Simulation summary

| crystal | symmetry | system | method | remark | formation energy per atom [eV per atom] |
|---|---|---|---|---|---|
| hexagonal Zr-Mn-Sn-Pb compound Zr6MnSnPb | No. 174 | - | optB88-vdW | doubtful: it includes the strain energy of another functional's geometry | -0.3 |
| monoclinic bismuth telluride BiTe2 | No. 12 | atomically thin sheet, 1-layer-thick film | optB86b-vdW | doubtful: it includes the strain energy of another functional's geometry | 0.0 |
| rhombohedral LaFAt2 | No. 160 | - | r2SCAN+rVV10+SOC | doubtful: it includes the strain energy of another functional's geometry | -2.4 |
| Cu2ZnSiS2Se2 | C2 | - | PET-OMat-S (machine-learned potential) | - | -0.5 |
| hexagonal ScSe (scandium monoselenide) | No. 187 | - | r²SCAN | - | -1.7 |
| hexagonal zirconium titanium gallium antimonide Zr3Ti3GaSb2 | No. 189 | - | HSE06 | - | -0.8 |
| cubic potassium strontium rhodium hydride KSrRhH6 | No. 216 | - | r²SCAN | - | -0.6 |
| cubic strontium platinum germanide SrPtGe | No. 198 | - | r2SCAN+D3(BJ)+SOC | - | -1.0 |